- CdCsBr<sub>2</sub>F (space group P4/mmm, #123): r²SCAN+rVV10 mean atomic volume 27.8 Å³/atom
- Al<sub>4</sub>Pd<sub>3</sub>La<sub>2</sub>Ge (space group P-4m2, #115): r²SCAN mean atomic volume 19.9 Å³/atom
- C<sub>15</sub>H<sub>14</sub>O<sub>4</sub>S (space group P-1, #2): r²SCAN+rVV10 mean atomic volume 9.4 Å³/atom
- Cu2AsBr5 (space group P1, no. 1): r²SCAN+rVV10 mean atomic volume 28.6 Å³/atom
- Tl2AgPbBr5 (space group Cmc21): r²SCAN+rVV10 mean atomic volume 31.7 Å³/atom
- SrZn3Sn3 (space group R-3m): r²SCAN mean atomic volume 24.2 Å³/atom
- AgPdCa<sub>6</sub> (space group I4/mmm, #139): r²SCAN mean atomic volume 32.5 Å³/atom
- Zn<sub>3</sub>Ni<sub>5</sub> (space group Cmmm, #65): r²SCAN mean atomic volume 11.3 Å³/atom
- Fe<sub>2</sub>CuLi<sub>3</sub>O<sub>6</sub> (space group C2/m, #12): r²SCAN+U mean atomic volume 8.9 Å³/atom
- BiPt<sub>2</sub> (space group C2/m, #12): r²SCAN mean atomic volume 21.0 Å³/atom
- Pd<sub>2</sub>FeTi (space group P4/mmm, #123): r²SCAN mean atomic volume 14.3 Å³/atom
- Mg5Rh4Cu (space group P4/mmm): r²SCAN mean atomic volume 14.8 Å³/atom
- GaCsGeO<sub>4</sub> (space group P6<sub>3</sub>, #173): r²SCAN mean atomic volume 17.5 Å³/atom
- Na4Cu3FeO8 (space group R-3m): r²SCAN+U mean atomic volume 10.2 Å³/atom
- Sr<sub>3</sub>P<sub>2</sub>F (space group C2/c, #15): r²SCAN+rVV10 mean atomic volume 26.2 Å³/atom
- BiZr<sub>5</sub> (space group P-62m, #189): r²SCAN mean atomic volume 23.4 Å³/atom
- RhPtNaO<sub>4</sub> (space group Imma, #74): r²SCAN mean atomic volume 12.3 Å³/atom
- ReK<sub>3</sub>ClF<sub>6</sub> (space group P4/mbm, #127): r²SCAN mean atomic volume 18.2 Å³/atom
- NiCa<sub>2</sub>SbO<sub>6</sub> (space group P2<sub>1</sub>/m, #11): r²SCAN+U mean atomic volume 11.5 Å³/atom
- CuAgSr<sub>2</sub>O<sub>4</sub> (space group P4/mmm, #123): r²SCAN mean atomic volume 14.0 Å³/atom
- GaPt<sub>5</sub>Mn (space group P4/mmm, #123): r²SCAN mean atomic volume 15.7 Å³/atom
- Al<sub>6</sub>Ga<sub>2</sub>Ca (space group P4/mmm, #123): r²SCAN mean atomic volume 18.0 Å³/atom
- Al<sub>2</sub>Pd<sub>4</sub>TiHf (space group P-6m2, #187): r²SCAN mean atomic volume 16.3 Å³/atom
- Sr2ZnAl7 (space group P-4m2): r²SCAN mean atomic volume 21.8 Å³/atom
- PuSr<sub>2</sub>RbO<sub>5</sub> (space group Immm, #71): r²SCAN+U mean atomic volume 17.8 Å³/atom
- Fe<sub>3</sub>Hf<sub>5</sub> (space group P4/mmm, #123): r²SCAN mean atomic volume 17.4 Å³/atom
- RhCo<sub>3</sub>Sc<sub>4</sub> (space group Pmmm, #47): r²SCAN mean atomic volume 15.8 Å³/atom
- Ru<sub>2</sub>BaGe<sub>2</sub>B (space group P4/mmm, #123): r²SCAN mean atomic volume 18.5 Å³/atom
- NbBaCsSe<sub>4</sub> (space group P2<sub>1</sub>/m, #11): r²SCAN+rVV10 mean atomic volume 34.8 Å³/atom
- CdTcF6 (space group R-3): r²SCAN mean atomic volume 14.4 Å³/atom
- TaBa<sub>2</sub>O<sub>3</sub>N (space group Immm, #71): r²SCAN mean atomic volume 16.2 Å³/atom
- NpCd<sub>2</sub>MgO<sub>6</sub> (space group P2<sub>1</sub>/c, #14): r²SCAN mean atomic volume 12.3 Å³/atom